zinc-blende GaSb (space group F-43m), Ag substituting for Ga, 3.7% Ag; DD-RSH-CAM; theoretical largest spacing between adjacent energy levels near the Fermi level: 0.224 eV; maximum local spin moment: 0.185 Bohr magnetons; vs observed: undoped GaSb (sphalerite, F-43m): band gap = 0.68 eV (298 K)
La2Cr4Si3GeC2 (space group #107); MACE-MPA-0 (machine-learned potential); vt (polycrystal): 3.738 km s⁻¹; elastic-constant Debye temperature TD: 501.7 K